DFT results

We ran r2SCAN on Cu6AuAl (P-6m2) and found that its E_form is -0.10 eV atom⁻¹.